Computed values

atomic F adsorbed on bare hexagonal La2O3(0001), coverage 0.83 per nm²
functional: r²SCAN+rVV10
d_min(F_ads-La_surf): 2.39 Å

a-Al₂O₃ with a surface OH coverage of 7.2 per nm², octylphosphonic acid adsorbed, 2.22 nm² of surface per supercell
functional: optB88-vdW//r²SCAN+rVV10
remark: not checked against measurements; includes a surface proton's move; one patch of a glass that a learned potential made; the slab has a lower form
molecular adsorption energy (negative if bound): -2.98 eV

Ge–H bond oxidation in GeH(GeH₃)₂-H (Ge cluster model) by aqueous HO₂⁻, 1 further explicit water, etchant at 1 mol/L, one-step oxidation
functional: ωB97M-V/C-PCM//B3LYP-D4
remark: this method missed its lab check; the change with temperature is unreliable; probably too high, as this functional overestimates saddles with a long O-O bond; with so few waters the separated reactants lie too high, so the etchant seems too reactive; ωB97M-V's barriers for Ge and SiGe are far above those from measured etch rates
lg(k/s⁻¹) per bond from Eyring theory at 80 °C and c(etchant) = 1 mol/L: -7.6

OH-terminated SiO₂(101) (α-cristobalite, single silanols, 4.9 OH nm⁻²), etch step (*O)TiF3 + HF(g) → *OH + TiF4(g) (HF breaking the last Ti-O back bond; once the site has reacted with 2 HF; Ti in place of the reacting Si atom; the site also has a dative bond to *OH), simulation box with 1.63 nm² in-plane area
functional: r²SCAN+rVV10
newly formed O–H bond distance in the product state: 0.97 Å

TiCl₄ adsorption complex on clean W(110), not dissociated, surface concentration 0.88E14 cm-2
functional: vdW-DF2
remark: at best metastable, as a reacted form is lower in r2SCAN+rVV10
d_min(Ti_ads-W_surf): 2.79 Å

N(CH₃)₂ detachment step on Al–Sc-terminated Al₃Sc(111) (AlCp(N(CH₃)₂)2* → AlCp(N(CH₃)₂)* + N(CH₃)₂*)
functional: rev-vdW-DF2
remark: this method puts whole depositions too far uphill
reaction energy with each species adsorbed separately: -0.14 eV

isolated Ru adatom on a pseudomorphic Nb monolayer on Mo(110)
functional: r²SCAN+rVV10
remark: the added element's arrangement is assumed
minimum adatom–Nb distance in the ground-state adsorption geometry: 2.41 Å
h_ad at the global-minimum site (zero at the clean surface's outermost atom): 1.81 Å
Bader charge in the most favourable adsorption site: -0.91 e
absolute Hirshfeld spin moment of the adatom at its most stable site: 0.00 Bohr magnetons

structurally amorphous Rh₂Si, melted and then quenched
functional: DFT (PBEsol)
remark: a learned potential made the glass
mass-to-volume ratio m/V: 9.58 g/cm³
volume change from the Pnma crystal with as many atoms (uncertain by 0.5 points or more): 4.1 %